With r²SCAN, we obtain for Sr-site La in SrPd$_2$Al intermetallic in #166 (1/8 substitution) a density of states within about 0.4 eV of the Fermi energy of 0.428 states/eV per atom.